Computed values

We ran HSE06+D3(BJ)//r²SCAN+rVV10 on a supported Ti_6 cluster on a single layer of MoTe2 (most favorable adsorption geometry found, cluster unreacted with the surface) (remark: the same calculation in r2SCAN+rVV10 missed its lab check; the program warned about an electronic state) and found that its binding energy per atom relative to isolated adatoms (positive = bound) is 1.05 eV and its energy released per atom on forming the adsorbed cluster from free gas-phase atoms (positive if exothermic) is 3.03 eV.
When a 4-atom tungsten cluster supported on the bare (10-10) surface of wurtzite ZnO (most favorable adsorption geometry found, cluster unreacted with the surface) is calculated with r²SCAN+rVV10 (remark: this method missed its lab check; rests on an intact structure that is metastable against reacting with the surface), the binding energy per atom relative to isolated adatoms (positive = bound) is 2.44 eV and the ΔE for detaching one adatom to infinite separation on the surface is 3.42 eV.
We ran RPBE on a 2-atom Ru cluster on Ru(0001), with a full layer of H in fcc hollows (lowest form found, including any reaction with the surface) (remark: the same calculation in r2SCAN+rVV10 missed its lab check; it reacts with the surface, and a lower structure may well be missing) and found that its binding energy per atom relative to isolated adatoms (positive = bound) is 0.68 eV.
When supported Mo_2 cluster on bare β-phase Si3N4(0001) (most favorable adsorption geometry found, cluster unreacted with the surface) is calculated with rev-vdW-DF2 (remark: the same calculation in r2SCAN+rVV10 missed its lab check; an atom lies within the surface; the intact adatom is only metastable; the surface is metastable, as it has a lower form), the binding energy per atom relative to isolated adatoms (positive = bound) is 0.45 eV and the ΔE for detaching one adatom to infinite separation on the surface is 0.90 eV.
When the Au_n cluster (n = 2) on silylated α-cristobalite SiO2(101) (OSiMe3 coverage 2.4 nm⁻², OH coverage 2.4 nm⁻²) (most favorable adsorption geometry found, cluster unreacted with the surface) is calculated with rev-vdW-DF2 (remark: the same calculation in r2SCAN+rVV10 missed its lab check; may include a change of the surface itself; an atom lies within the surface), the binding energy per atom relative to isolated adatoms (positive = bound) is 1.37 eV, the ΔE for detaching one adatom to infinite separation on the surface is 2.75 eV, the formation energy per atom with respect to bulk metal is 1.54 eV and the energy released per atom on forming the adsorbed cluster from free gas-phase atoms (positive if exothermic) is 1.83 eV.
We ran rev-vdW-DF2 on Co_4 on clean AlN(10-10) (most favorable adsorption geometry found, cluster unreacted with the surface) (remark: the same calculation in r2SCAN+rVV10 missed its lab check) and found that its binding energy per atom relative to isolated adatoms (positive = bound) is 0.77 eV, its ΔE for detaching one adatom to infinite separation on the surface is 0.57 eV, its formation energy per atom with respect to bulk metal is 1.59 eV, its energy released per atom on forming the adsorbed cluster from free gas-phase atoms (positive if exothermic) is 3.58 eV and its splitting energy into 2-atom + 2-atom adsorbed clusters is 1.31 eV.
When Sn_4 supported on Si(100)(2×1)-H, two H per dimer (one on each dimer atom) (most favorable adsorption geometry found, cluster unreacted with the surface) is calculated with PBEsol (remark: the same calculation in r2SCAN+rVV10 missed its lab check; the intact adatom is only metastable; rests on an intact structure that is metastable against reacting with the surface), the binding energy per atom relative to isolated adatoms (positive = bound) is 1.04 eV and the ΔE for detaching one adatom to infinite separation on the surface is 1.85 eV.
We ran RPBE on Pd_2 on TiN(111):O, with O in all sites of the next N layer (most favorable adsorption geometry found, cluster unreacted with the surface) (remark: the same calculation in r2SCAN+rVV10 missed its lab check; an idealized termination) and found that its binding energy per atom relative to isolated adatoms (positive = bound) is 0.13 eV, its ΔE for detaching one adatom to infinite separation on the surface is 0.25 eV and its energy released per atom on forming the adsorbed cluster from free gas-phase atoms (positive if exothermic) is 0.98 eV.
We ran RPBE on a 6-atom Ag nanocluster on W(110) with O occupying threefold hollows in a (2×1) superstructure at 50% of a monolayer (most favorable adsorption geometry found, cluster unreacted with the surface) (remark: the same calculation in r2SCAN+rVV10 missed its lab check; a larger cell may hold a lower, longer shape; a cluster changed between flat and heaped in this method; the flat form isn't level) and found that its binding energy per atom relative to isolated adatoms (positive = bound) is 0.01 eV, its ΔE for detaching one adatom to infinite separation on the surface is -0.14 eV, its formation energy per atom with respect to bulk metal is 0.39 eV, its energy released per atom on forming the adsorbed cluster from free gas-phase atoms (positive if exothermic) is 1.63 eV, its splitting energy into 4-atom + 2-atom adsorbed clusters is -0.21 eV and its splitting energy into 3-atom + 3-atom adsorbed clusters is -0.46 eV.
When Re4/Al(111) (most stable structure found, including reactions with the surface) is calculated with RPBE (remark: the same calculation in r2SCAN+rVV10 missed its lab check; includes a reaction with the surface), the binding energy per atom relative to isolated adatoms (positive = bound) is 2.34 eV, the formation energy per atom with respect to bulk metal is 0.86 eV and the energy released per atom on forming the adsorbed cluster from free gas-phase atoms (positive if exothermic) is 6.18 eV.
When a supported Mn_6 cluster on a single layer of MoS2 (most favorable adsorption geometry found, cluster unreacted with the surface) is calculated with PBEsol (remark: the same calculation in r2SCAN+rVV10 missed its lab check), the binding energy per atom relative to isolated adatoms (positive = bound) is 0.98 eV and the ΔE for detaching one adatom to infinite separation on the surface is 1.23 eV.
When Al_n (n = 2) on bare rutile-phase TiO2(110) (most favorable adsorption geometry found, cluster unreacted with the surface) is calculated with PBEsol (remark: the same calculation in r2SCAN+rVV10 missed its lab check; an atom lies within the surface; the lowest form lies wholly beneath the top layer; the intact adatom is only metastable; the program warned about an electronic state; depends on the slab's thickness), the binding energy per atom relative to isolated adatoms (positive = bound) is -0.16 eV and the ΔE for detaching one adatom to infinite separation on the surface is -0.32 eV.